Calculated properties

Task: estimate the DFT-PBEsol result for GaAlPAs in R3m (biaxially strained by -0.5% in the (11-20) plane).
Answer: wavenumber of the lowest-lying optical phonon at the Brillouin zone centre (negative if imaginary) 77.91 cm^-1

Task: estimate the PET-MAD-S 1.6 (machine-learned potential) result for Zr4S4SeTe3 in R3m.
Answer: wavenumber of the lowest-lying optical phonon at the Brillouin zone centre (negative if imaginary) 58.41 cm^-1

Task: estimate the GFN1-xTB (tight binding) result for W3MoSe8 in Pmm2 (uniaxially strained by +1.5% along [010]).
Answer: average electron effective mass 0.70 m0

Q: What does HSE06@PBE give for Cs2AgYCl6 in Fm-3m (uniaxial ε_[001] = +4.5%, ε_⊥ = 0)?
A: The calculated VBM–CBM gap is 5.21 eV.

Q: What does DFT-PBE give for Y6FeNi in Pmc21?
A: The largest local spin magnetic moment μ_spin is 0.200 μ_B.

Q: What does DFT-PBE give for Hf2PtNiSn2 in R3m?
A: The hole eff. mass (directional harmonic avg.) is 0.525 m0.

Q: What does DFT-PBE give for MoWN2 in P3m1 (biaxially strained by -1% in the (10-10) plane)?
A: The V/N is 10.0 A^3/atom.

Task: estimate the DFT-PBE result for a two-dimensional structure of hafnium oxide (remark: doubtful).
Answer: average electron effective mass 1.03 m0